Calculated properties

[r2SCAN] CaRuIrB2 in I-4m2: unscreened plasma energy of free electrons = 3.94 eV, least unscreened plasma energy over polarisations = 2.69 eV, lowest plasmon = 14.56 eV, interband onset = 0.68 eV, sunlight absorbed by an opaque piece = 62 %, daylight through a 10 nm film = 41 %
[HSE06] Ga2TeSeS in Cc: theoretical least direct gap = 2.58 eV, theoretical band gap with spin-orbit coupling = 2.46 eV, theoretical least direct gap with spin-orbit coupling = 2.46 eV
[r2SCAN] Pd2ZrGa in Pmmn: mean interband ε2 from 800 to 2500 nm = 26
[r2SCAN] La8SnGe5 in I-4: electrons per atom (filled shells, Sn 5p) = 3.0, band centre from the Fermi level (filled shells, Sn 5p) = -1.44 eV, electrons per atom (filled shells, Ge 4s) = 1.4, band centre from the Fermi level (filled shells, Ge 4s) = -7.64 eV, electrons per atom (filled shells, Ge 4p) = 3.0, band centre from the Fermi level (filled shells, Ge 4p) = -1.45 eV
[r²SCAN + spin-orbit coupling] Ba6SeS5 in C2/m: r2SCAN gap with the coupling = 2.44 eV
[r2SCAN] LaMgPdSi2 in I-4m2: field gradient Vzz (Si) = -2.28 ×10²¹ V/m², field gradient's asymmetry (Si) = 0.73
[r2SCAN] IrGe2 in Cmce: interband ε2 (0.5 eV) = 59, interband ε2 (0.75 eV) = 23, interband ε2 (1 eV) = 16, interband ε2 (1.25 eV) = 16, interband ε2 (1.5 eV) = 18, interband ε2 (2 eV) = 16
[r²SCAN+U] Tl2CoF6 in C2/m: electrons per atom (filled shells, F 2p) = 5.6, band centre from the Fermi level (filled shells, F 2p) = -3.75 eV
[r²SCAN shifted to the HSE06 gap] AgCuF3 in I4/mmm: refractive index at long wavelengths = 1.78, electronic permittivity = 3.17, refractive index at 589 nm = 1.84, birefringence at long wavelengths = 0.001, birefringence at 589 nm = 0.004, onset of direct absorption at 1 per μm = 3.40 eV
[r2SCAN] Ti4NbNi in P4/mmm: wavelength (dip in reflectance) = 420 nm, reflectance (dip in reflectance) = 48 %
[r²SCAN shifted to the HSE06 gap] SrPu2H8 in C2/m: refractive index at 589 nm (at 54° from a) = 2.45, refractive index at 589 nm (along b) = 2.57, refractive index at 589 nm (at 28° from c) = 2.64
[r2SCAN] Dy3BiO7 in Cmcm: electron mass (along a) = 0.63 m_e, electron mass (along b) = 0.67 m_e, electron mass (along c) = 0.73 m_e
[r2SCAN] CeCu6O8Br in Fm-3m: absorption of a small sphere in water (400 to 700 nm) = 14 μm²/μm³, absorption of a small sphere in water (700 to 1350 nm) = 5.3 μm²/μm³
[r2SCAN] Hf2MnAl in P4/mmm: theoretical band gap with spin-orbit coupling = 0.00 eV
[r²SCAN+rVV10 shifted to the HSE06 gap] Sb2SeS2 in R-3m: theoretical onset above band gap = 0.35 eV, onset of direct absorption at 10 per μm = 1.60 eV, direct absorption at 589 nm = 40 per μm, efficiency of an ideal solar cell 0.5 μm thick by direct absorption = 23.0 %
[r²SCAN + spin-orbit coupling] Sb2O2(CO3) in Cm: valence spin splitting = 18 meV, conduction spin splitting = 26 meV, conduction spin splitting coefficient α = 0.31 eV Å
[r2SCAN] GdPtP in P-6m2, 155Gd Mössbauer spectroscopy: isomer shift against a source in SmPd3 (Gd) = 0.58 mm/s, quadrupole coupling (Gd) = -0.46 mm/s, field gradient Vzz (Gd) = -1.04 ×10²¹ V/m², field gradient's asymmetry (Gd) = 0.00
[r2SCAN] Y(OH)Se in P21/m: elastic constant (C46) = 14.0 GPa
[r2SCAN] UCo4B in P6/mmm: site moments (B) = -0.05 μB
[r²SCAN+U+rVV10] FePCl8 in Pbcm: electron density of states mass = 16 m_e, effective density of conduction states at 300 K = 1.7e+21 per cm³, distance to the next conduction band of its spin = 0.00 eV, hole mass = 4.7 m_e, hole density of states mass = 7.6 m_e, effective density of valence states at 300 K = 5.3e+20 per cm³
[r2SCAN] Y2InGe in P21/m: mean interband ε2 from 800 to 2500 nm = 18
[r²SCAN+rVV10] BaCuBSe3 in C2/m: nearest neighbours (B–Se) = 1.93 Å, nearest neighbours (Cu–Se) = 2.28 Å, nearest neighbours (Ba–Se) = 3.29 Å
[r2SCAN] Y2Ni12P7 in P-6: shear modulus = 79.1 GPa, Young's modulus = 208 GPa, Poisson ratio = 0.31, density = 7.12 g/cm³, hydrostatic bulk modulus = 184 GPa, universal anisotropy index = 0.03
[r2SCAN] GdLuS3 in Cmcm: shear modulus = 30.4 GPa, Young's modulus = 81.4 GPa, Poisson ratio = 0.34, density = 6.39 g/cm³, hydrostatic bulk modulus = 83.2 GPa, universal anisotropy index = 3.5